DFT results

| Compound | Space group | System | Method | Calculated VBM–CBM gap [eV] | observed |
|---|---|---|---|---|---|
| MgTiO3 | P-1, no. 2 | (001) facet, 10.1 Å film | r2SCAN | 3.9 | bulk MgTiO3 (geikielite, R-3): band gap 3.7 eV |
| CaAg3In | I4mm | (100) surface, 8.2 Å film | HSE06 | 0.0 | - |
| WCo4Al | P-3m1 | (10-10) surface, 8.0 Å film | HSE06 | 0.0 | - |
| BaNi3 | R-3m, no. 166 | (10-10) facet, 11.7 Å film | HSE06 | 0.0 | - |
| CuGa2AsTe2 | - | (100) film, about 10 Å thick (on the ordered crystal's own axes) | HISS | 0.6 | - |
| La2I5 | P21/m, no. 11 | (110) facet, 7.7 Å film | r2SCAN | 0.6 | - |
| Ti2VSi2Ge | Cmmm | (010) surface, 10.7 Å film | optB88-vdW | 0.0 | - |
| BaAu4As2 | C2/m, no. 12 | (100) facet, 8.0 Å film | HSE06 | 0.0 | - |
| Cs2KCrBr6 | Fm-3m, no. 225 | - | HSE06 | 3.0 | - |
| ordered Ba0.5Sr1.5HfSe4 | Pm, no. 6 | - | HSE06 | 3.0 | - |
| Nb4Co4Ga2SbAs | I-4 | - | HSE06 | 1.2 | - |
| Ti2Rh | Cmcm, no. 63 | (001) facet, 10.9 Å film | HSE06 | 0.0 | bulk Ti2Rh (phase not stated): band gap 0 eV (a metal, no gap) |